Simulation summary

TlCuHfTe2Se (space group Cmcm, orthorhombic) was studied in r2SCAN+rVV10, where its volume equals 25.9 A^3/atom.
Fe2NiPt3 (space group Cmmm, orthorhombic) was studied in DFT-r2SCAN, where its volume equals 13.7 A^3/atom.
Within DFT-r2SCAN, Co2ZnSn (space group P4/mmm, tetragonal) is found to have a volume of 13.5 A^3/atom.
Ba4AgCuO6 (space group Cmcm, orthorhombic) was studied in r2SCAN+U, where its volume equals 17.7 A^3/atom.
Within DFT-r2SCAN, La3Mg2Ga4 (space group C2/m) is found to have a volume of 25.3 A^3/atom.
Within DFT-r2SCAN, CaNiAgGe (space group P4/nmm, tetragonal) is found to have a volume of 19.8 A^3/atom.
HfNi4Pt (space group F-43m, cubic) was studied in DFT-r2SCAN, where its volume equals 12.6 A^3/atom.
K2Pu2Br7 (space group Cmmm) was studied in r2SCAN+rVV10, where its volume equals 35.3 A^3/atom.
Within DFT-r2SCAN, CaCo4P2 (space group P42/mnm) is found to have a volume of 12.6 A^3/atom.
Within DFT-r2SCAN, V4NiGeC2 (space group P-6m2, hexagonal) is found to have a volume of 11.2 A^3/atom.
ZrNiCuIn (space group F-43m) was studied in DFT-r2SCAN, where its volume equals 15.8 A^3/atom.
K2LiIn3I6 (space group C2/m, monoclinic) was studied in r2SCAN+rVV10, where its volume equals 39.3 A^3/atom.